{"compound": "clean (111) facet of Cu2O", "system": "ordered monolayer of the sulfonic acid C6H6O3S (R-SO3H → RSO3* + H*, R = phenyl, H* on a surface anion), molecular coverage 3.23 nm⁻², 1 per periodic cell", "method": "optB88-vdW on rev-vdW-DF2 geometries", "remark": "not checked against measurements; a non-stoichiometric surface may be more stable; includes a rearrangement of the surface", "reaction energy per molecule (from the uncoated surface and the gas, negative if favourable) [eV]": -2.57}
{"compound": "Ag impurity at the Σ5 (310)[001] symmetric tilt grain boundary in face-centered cubic Cu", "system": "solute coverage of one atom per 0.81 nm²", "method": "r2SCAN", "remark": "not checked against measurements", "free-surface segregation energy from a substitutional site in bulk Cu (negative if bound) (solute at its most stable site on either fracture surface) [eV]": -0.85}
{"compound": "AlMe2(OiPr) adsorbed on bare Si0.5Ge0.5(100), with buckled dimers (p(2×2))", "system": "coverage 0.82 per nm², reacted: split into AlC4H10O (on Ge and Si) and CH3 (on Si), 1 Al-C bond opened", "method": "rev-vdW-DF2//r2SCAN+rVV10", "remark": "the same calculation in r2SCAN+rVV10 missed its lab check; one random arrangement of the alloy; counts from the monomer, though the vapour can be largely dimers; other products may be lower", "reactive adsorption energy from the gas (negative if exothermic) [eV]": -2.77}
{"compound": "an isolated pair of neutral O and Ir atoms", "system": "lowest electronic state found, relative to the separate atoms", "method": "scalar-relativistic r2SCAN", "remark": "not checked against measurements", "interaction energy (0.5 Å apart) [eV]": 914.3, "interaction energy (0.6 Å apart) [eV]": 494.9, "interaction energy (0.7 Å apart) [eV]": 270.7}
{"compound": "Ga2O3 in the amorphous state", "system": "Ga atom (neighbours O at 1.76, 1.83, 1.86 and 1.90 Å; nearest metal Ga at 2.71 Å; 3.0 Å from the defect) at an O vacancy (charge +2; the missing O was bonded to 3 Ga; nearest metals Ga at 2.1 Å, Ga at 2.4 Å, Ga at 3.0 Å, Ga at 3.2 Å and Ga at 3.5 Å)", "method": "LAK ΔSCF on r2SCAN geometries", "remark": "not checked against measurements; a learned potential made the glass; the structure isn't a minimum in HSE06; includes a lasting rearrangement of the glass; without the cell's charged background, about 0.2 eV higher per unit of positive charge", "core-level Ga 2p binding-energy shift (relative to its element's mean in the defect-free film) [eV]": 0.36}
{"compound": "gas-phase dissociation TiCp(NH2)2 → TiCp(NH2) + NH2", "method": "B2GP-PLYP-D3(BJ)//ωB97X-D3(BJ)", "remark": "not checked against measurements", "bond dissociation energy at 0 K [eV]": 3.90}
{"compound": "RP-type layered perovskite Sr2TiO4", "system": "(001) film coherently strained by -0.5% in plane, I4/mmm, undistorted RP cell frame with a ≤ b", "method": "PBEsol", "remark": "the same calculation in PBEsol on the r2SCAN+rVV10 structure missed its lab check", "optical permittivity along a": 5.15, "optical permittivity along b": 5.15, "optical permittivity along c": 4.82}
{"compound": "Si", "system": "interstitial Nb, N↑ − N↓ equivalent to 1 μB at q = 0 and 0 μB at q = -1", "method": "HSE06", "remark": "such values missed their lab check", "relaxation energy (charge 0, from the geometry of charge -1) [eV]": 0.08, "Huang Rhys factor (charge 0, from the geometry of charge -1)": 3.1, "effective phonon energy (charge 0, along the 0/-1 configuration coordinate) [meV]": 25, "relaxation energy (charge -1, from the geometry of charge 0) [eV]": 0.07, "Huang Rhys factor (charge -1, from the geometry of charge 0)": 2.8, "effective phonon energy (charge -1, along the 0/-1 configuration coordinate) [meV]": 26}
{"compound": "gas-phase reaction WOCl4 + H2O → WOCl3(OH) + HCl", "method": "ωB97M(2)//PBE0-D3(BJ)", "remark": "not checked against measurements; the barrier from the reactants' complex may be much higher", "activation enthalpy at 298 K (one step, from separated reactants) [kJ/mol]": 16.2}
{"compound": "hydroxylated α-cristobalite SiO2(101) (single silanols, 4.9 OH/nm²)", "system": "N atom (in C7H20HfN3; bonded to 2 C and Hf; one of 2 alike) of the adsorbed product of the step O-Hf(NEtMe)3* + MeNH2 → O-Hf(NHMe)(NEtMe)2* + HNEtMe (earlier: Hf(NEtMe)4 binds at O-H and loses NEtMe as HNEtMe), coverage = 0.61/nm2", "method": "PBEsol ΔSCF on r2SCAN+rVV10 geometries", "remark": "its lab check passed, but had no case like this; the product may have lower forms", "core-level N 1s binding energy (from the vacuum level of the adsorbate-free surface, calibrated to one measured line) [eV]": 402.99}
{"compound": "isolated system of one neutral silicon atom and one neutral platinum atom", "system": "lowest electronic state found, head-on collision, vs. center-of-mass energy", "method": "scalar-relativistic Hartree-Fock", "remark": "not checked against measurements; lacks spin-orbit coupling, which matters here", "distance of closest approach (at 1 eV) [Å]": 1.716, "distance of closest approach (at 3 eV) [Å]": 1.641, "distance of closest approach (at 10 eV) [Å]": 1.488, "distance of closest approach (at 30 eV) [Å]": 1.292, "distance of closest approach (at 100 eV) [Å]": 1.044, "distance of closest approach (at 300 eV) [Å]": 0.811}
{"compound": "β-Si3N4(0001) (6.0 NH2/nm², 6.0 NH/nm²)", "system": "Hf atom (in C9H24HfN3; bonded to 3 N, and to 2 N of the surface) of the adsorbed product of the step N-H* + Hf(NEtMe)4 → N-Hf(NEtMe)3* + HNEtMe, coverage = 0.67/nm2", "method": "r2SCAN+rVV10", "remark": "the product may have lower forms", "shortest bond length Hf-N [Å]": 2.06, "longest bond length Hf-N [Å]": 2.12, "shortest bond length Hf-N (to the surface) [Å]": 2.11, "longest bond length Hf-N (to the surface) [Å]": 2.64, "height above the adsorbate-free surface's top heavy atom [Å]": 1.6}
{"compound": "AlN(0001) slab with a mixed top termination of 75% Al–NH2 and 25% Al–NH3", "system": "C atom (bonded to 3 H and Ga; one of 3 alike) of intact adsorbed GaMe3, coverage = 1.00/nm2", "method": "r2SCAN ΔSCF on r2SCAN+rVV10 geometries", "remark": "not checked against measurements; the slab has an unscreened polarization field", "core-level C 1s binding-energy shift (relative to C bonded to 3 H and Ga in gaseous GaMe3) [eV]": -2.12, "initial-state part of the C 1s shift (relative to C bonded to 3 H and Ga in gaseous GaMe3) [eV]": -1.03, "final-state (screening) part of the C 1s shift (relative to C bonded to 3 H and Ga in gaseous GaMe3) [eV]": -1.09}
{"compound": "clean (100) facet of TiN", "system": "ordered monolayer of the phosphonic acid C6H7O3P (R-PO(OH)2 → RPO3H* + ½ H2, R = phenyl), molecular coverage 3.74 nm⁻², 1 per periodic cell", "method": "r2SCAN+rVV10 on rev-vdW-DF2 geometries", "remark": "this kind of calculation missed its lab check; such changes were mostly too negative", "change in work function on coating [eV]": 0.30}
{"compound": "Si–O bond cleavage by aqueous HF2⁻ in the low-k organosilicate cluster model Si(CH3)3-OH", "system": "3 additional explicit water molecules, 1 M etchant, direct pathway without adduct formation", "method": "DLPNO-CCSD(T)/CBS//B3LYP-D4 plus ωB97M-V/SMD solvation", "remark": "this method missed its lab check", "Gibbs energy barrier at 25 °C (largest rise from the reactants or any minimum reached first) [kJ/mol]": 82.8, "log10 of the Eyring rate per bond in s⁻¹ (25 °C, 1 mol/L of etchant)": -1.7}
{"compound": "ZrO2", "space_group": "P42/nmc", "system": "Hf replacing Zr", "method": "r2SCAN with HSE06 band edges", "remark": "the carriers may be the host's own; a charge may not be stable", "highest stable charge [e]": 2}
{"compound": "bare Co(0001) slab", "system": "surface Co atom (bonded to 9 Co, and to Cl and Hf of the adsorbate; 0.1 Å above the adsorbate-free surface's top heavy atom; one of 2 alike) beside intact adsorbed HfCl4, coverage = 1.19/nm2", "method": "RPBE ΔSCF on r2SCAN+rVV10 geometries", "remark": "its lab check passed, but had no case like this; about the mean of a spin-split line", "core-level Co 2p3/2 binding-energy shift (relative to the substrate's own line) [eV]": -0.18}
{"compound": "O vacancy at the 180° domain wall on (100) in polar orthorhombic (Pca2₁) HfO2", "system": "with the tetragonal pattern reversed and the polar layers in register, charge +2, defect at (0.25, 0.75, 0.25) of the non-polar parent's cell, 3-fold O site, one defect per 51 Å² of wall", "method": "LDA on r2SCAN+rVV10 geometries", "remark": "not checked against measurements; uncorrected for its images' field, which can attract the wall", "size of its energy difference between the two domains [eV]": 0.001}
{"compound": "gas-phase dissociative ionization e⁻ + Mg(tBu)Cl → Mg(tBu)⁺ + Cl + 2 e⁻", "method": "r2SCAN-D4//ωB97X-D3(BJ)", "remark": "not checked against measurements", "thermochemical threshold energy at 0 K [eV]": 11.01}
{"compound": "[In(N2H5)(OH)(H2O)4]3+ in water", "system": "octahedral, singlet, ligand bound by 1 amine N, protonated at amine N; ligand, in any protonation state: hydrazine", "method": "B3LYP-D4/C-PCM with no outer waters", "O-H bond length of the most positive H [Å]": 0.974, "zero-point energy [kJ/mol]": 475.5, "coordination number of In": 6}
{"compound": "gas-phase reaction WO2Br2 → WOBr2 + O", "method": "a collision-limit estimate on r2SCAN-D4//PBE0-D3(BJ)", "remark": "not checked against measurements; a ground state's spin is unsure", "log10 of an upper bound on the high-pressure rate constant in s⁻¹ (200 °C)": -58.9, "log10 of an upper bound on the high-pressure rate constant in s⁻¹ (300 °C)": -45.5, "log10 of an upper bound on the high-pressure rate constant in s⁻¹ (400 °C)": -36.0}
{"compound": "isolated system of one neutral lithium atom and one neutral yttrium atom", "system": "lowest state found, referenced to the free atoms", "method": "scalar-relativistic LDA", "remark": "not checked against measurements", "interaction energy (2.4 Å apart) [eV]": -0.578}
{"compound": "Si(001)–SiO2 interface subjected to a biaxial compression of 1.5%", "system": "interstitial H (charge +1; 0.5 Å into the amorphous SiO2 from the interface; nearest its centre are H at 0.0 Å, Si at 1.5 Å and O at 2.4 Å) in a stack", "method": "PBEsol on HSE06 geometries", "remark": "atoms' shifts narrowly missed their lab check; one small model of the interface; includes a wider rearrangement of the stack", "initial-state Si 2p binding-energy shift caused by the defect (one atom 1.5 Å from the defect's centre) [eV]": 0.66, "initial-state O 1s binding-energy shift caused by the defect (one atom 2.4 Å from the defect's centre) [eV]": 0.71, "initial-state O 1s binding-energy shift caused by the defect (one atom 2.5 Å from the defect's centre) [eV]": 0.58, "initial-state O 1s binding-energy shift caused by the defect (one atom 2.6 Å from the defect's centre) [eV]": 2.44, "initial-state O 1s binding-energy shift caused by the defect (one atom 2.7 Å from the defect's centre) [eV]": 0.43, "initial-state O 1s binding-energy shift caused by the defect (one atom 2.9 Å from the defect's centre) [eV]": 0.43}
{"compound": "the gas-phase dissociative ionization e⁻ + SO2Cl2 → SO2Cl⁺ + Cl + 2 e⁻", "method": "PBE0-D3(BJ)//ωB97X-D3(BJ)", "remark": "not checked against measurements", "thermochemical threshold energy at 0 K [eV]": 12.56}
{"compound": "cyclo[CH(SiH3)CHCHCHCH] adsorbed on Si/Ti-terminated C54-TiSi2(131) (axes a < b < c)", "method": "rev-vdW-DF2", "longest C-C bond length within the adsorbate [Å]": 1.56}
{"compound": "underdense amorphous InGaZnO4 of density 5.53 g/cm³", "system": "Zn atom (neighbours O at 1.92, 1.99, 2.02 and 2.22 Å; nearest metal In at 2.95 Å), defect-free, melt-quenched sample 2", "method": "r2SCAN", "remark": "not checked against measurements; a learned potential made the glass", "initial-state Zn 1s binding-energy shift (relative to its element's mean in the defect-free film) [eV]": -0.05}
{"compound": "TaF⁻ + Cl dissociation channel of electron attachment to an isolated TaFCl molecule", "method": "B2GP-PLYP-D3(BJ)//ωB97X-D3(BJ)", "remark": "not checked against measurements; a ground state's spin is unsure", "thermochemical threshold energy at 0 K [eV]": 4.50}
{"compound": "surface-bound AlClF2 on aluminum-terminated Al3Ti(110)", "method": "rev-vdW-DF2", "remark": "this method missed its lab check on binding energies", "harmonic free energy of adsorption at 10 Pa (200 °C) [eV]": -0.88, "harmonic free energy of adsorption at 10 Pa (300 °C) [eV]": -0.62, "harmonic free energy of adsorption at 10 Pa (400 °C) [eV]": -0.36}
{"compound": "a-Al2O3 (7.2 OH/nm²)", "system": "tricarbonyl(cycloheptatriene)molybdenum adsorbed on a full inhibitor layer of bis(dimethylamino)dimethylsilane (bound by SiMe2(NMe2)2 + H* → SiC4H12N* + C2H7N; 1.8 per nm²), less one molecule per cell,, simulation cell cross-section 1.11 nm²", "method": "ωB97M-V//r2SCAN+rVV10", "remark": "not checked against measurements; includes a rearrangement of the surface; one patch of a glass that a learned potential made; the slab has a lower form", "molecular adsorption energy (negative if bound) [eV]": -1.10}
{"compound": "bare NiSi(010), in the setting Pnma, whose b is the shortest axis", "system": "surface Si atom (bonded to 4 Ni and Si, and to As of the adsorbate; 0.1 Å above the adsorbate-free surface's top heavy atom) beside reacted AsH3 (split into AsH (on Ni and Si) and 2 × H (on Si)), coverage 0.89 per nm²", "method": "r2SCAN ΔSCF on r2SCAN+rVV10 geometries", "remark": "its lab check passed, but had no case like this; the thin slab distorts; the surface is metastable, as it has a lower form; other products may be lower", "core-level Si 2p3/2 binding energy (from the Fermi level, calibrated to one measured line) [eV]": 99.42, "core-level Si 2p3/2 binding-energy shift (relative to the substrate's own line) [eV]": -0.14, "initial-state part of the Si 2p3/2 shift (relative to the substrate's own line) [eV]": -0.07, "final-state (screening) part of the Si 2p3/2 shift (relative to the substrate's own line) [eV]": -0.07}
{"compound": "In2O3 in the amorphous state", "system": "O atom (neighbours In at 2.07 Å (which has 5 O), In at 2.17 Å (6 O), In at 2.24 Å (6 O); 2.66 Å from the defect) at an O vacancy (charge +2; the missing O was bonded to 4 In; nearest metals In at 2.1 Å, In at 2.2 Å, In at 2.3 Å, In at 2.7 Å and In at 3.5 Å), smeared by 1 eV, energy axis anchored to the peak position measured for ZnO", "method": "r2SCAN with half a core hole", "remark": "not checked against measurements; a learned potential made the glass; the structure isn't a minimum in HSE06; includes a lasting rearrangement of the glass", "peak cross-section of the O K-edge absorption (1st of 4 peaks) [Mb]": 1.17, "peak cross-section of the O K-edge absorption (2nd of 4 peaks) [Mb]": 0.66, "peak cross-section of the O K-edge absorption (3rd of 4 peaks) [Mb]": 0.86, "peak cross-section of the O K-edge absorption (4th of 4 peaks) [Mb]": 0.68}
{"compound": "gaseous ZrMe2", "system": "name: dimethylzirconium", "method": "ωB97X-D3(BJ)", "remark": "a ground state's spin is unsure", "Hirshfeld charge on the Zr atom [e]": 0.47, "Hirshfeld charge on each methyl ligand [e]": -0.23, "Hirshfeld spin population on the Zr atom": 1.91, "Hirshfeld spin population on each methyl ligand": 0.05}